First-principles data

Task: estimate the PBEsol ΔSCF on r2SCAN+rVV10 geometries result for a C atom (in C6H6N; bonded to N and 2 C) of reacted aniline (split into C6H6N (on Si) and H (on N)) on pristine β-Si3N4(10-10) (adsorbate coverage of 0.76 per nm²) (remark: its lab check passed, but had no case like this; other products may be lower; less sure, as electrons probably drifted into a level that the hole pulls down).
Answer: C 1s binding energy (referenced to the vacuum level of the adsorbate-free surface, calibrated to one measured line) 292.28 eV